compound	space group	theory	result
rock-salt HoS	-	r2SCAN	relative width of the superconducting gap distribution on the Fermi surface (r2SCAN functional) 59 %; clean-limit coherence length (r2SCAN) 222 nm; clean-limit London penetration depth (r2SCAN) 36 nm; r2SCAN product λ⟨ω²⟩ of EPC constant and mean square phonon frequency 196 meV²; logarithmically averaged phonon energy ħω_log 11.7 meV
YMgZn4	P6/mmm	r2SCAN	relative width of the superconducting gap distribution on the Fermi surface (r2SCAN functional) 45 %; clean-limit coherence length (r2SCAN) 527 nm; clean-limit London penetration depth (r2SCAN) 42 nm; λ⟨ω²⟩ 115.9 meV²; r2SCAN logarithmically averaged phonon energy ħω_log 11.9 meV
intermetallic Y3Au7Ga4	C2/m, no. 12	r2SCAN	relative width of the superconducting gap distribution on the Fermi surface (r2SCAN functional) 37 %; clean-limit coherence length (r2SCAN) 170 nm; clean-limit London penetration depth (r2SCAN) 72 nm; λ⟨ω²⟩ 72.8 meV²; r2SCAN logarithmically averaged phonon energy ħω_log 5.9 meV